Calculated properties

According to hybrid DFT (HSE06), SrGaGeH (space group P3m1) has a calculated bandgap of 1.04 eV. At the DFT code (PBEsol) level, HfO2: polar orthorhombic HfO2 with 1 Al added, and 1 Hf and 2 O removed, in charge state +1, structure 73240c shows an energy relative to the starting structure of 0.05 eV. According to r2SCAN+rVV10, the (210) surface of LaPdBi (space group F-43m) has a surface energy γ of 1.15 J/m2. According to r2SCAN+rVV10, a (100)-oriented surface of NbRh (space group Pmma) has a work function Φ of 4.39 eV. At the DFT (PBE) level, the Si–Si(NH) dimer terminated by H3CO (left) and F (right) shows a combined strain and steric hindrance energy of 1.02 eV per dimer. According to learned potential, on a structure that it relaxed and DFT didn't, a (101)-oriented surface of LaIr2Sn2 (space group P4/nmm) has an adsorption energy of atomic carbon with the structure optimized and evaluated by a machine-learning potential of 2.23 eV, a MLIP adsorption energy of CH3 (MLIP-relaxed structure) of 0.63 eV and a ΔE_ads(C) − ΔE_ads(CH3) (MLIP energies, MLIP-relaxed geometry) of 1.59 eV. At the optB86b-vdW level, a (110)-oriented surface of Cu2CdI4 (space group I-42m) shows a surface energy γ of 0.27 J/m2. When YHO (fcc) is measured, the optical gap is 3.6 eV (film, direct allowed transitions, approximate value). At the r2SCAN+D4 level, cubic YHO (space group F-43m) shows a calculated bandgap of 4.17 eV. At the VASP (RPBE) level, palladium (111) held at 50 °C shows a minimum site-exchange energy with the second layer of 0.00 eV, a ΔE for CO adsorption of -1.68 eV, a M–CO stretching frequency of atop CO of 443 cm^-1 and a C–O stretching frequency of atop CO of 2065 cm^-1. According to vdW-DF-cx, TlAcI (space group P-3m1) has a calculated bandgap of 0.32 eV. At the DFT (r2SCAN) level, a (0001)-oriented surface of BaCu2Ga (space group R-3m) shows a work function Φ of 1.99 eV. At the DFT (r2SCAN) level, tetragonal CsPb2Cl5 (space group I4/mcm) shows a magnetic moment of 0.00 Bohr magnetons per atom. According to DFT (PBE), δ′-NbN has a magnetic moment of 0.00 Bohr magnetons per atom. According to VASP (PBEsol), Si with 5% Ge, doped with 10^17.2 cm⁻³ Ga, grown at 450 °C has a log10 of the p-type carrier density in 1/cm³ of 17.18 and an acceptor energy level of 0.0348 eV. According to DFT (r2SCAN), a (331)-oriented surface of pyrochlore Sm2Ti2O7 (another cut) has a surface energy γ of 1.24 J/m2. At the DFT (r2SCAN) level, ZrAu2Hg (space group Fm-3m) shows a calculated bandgap of 0.00 eV.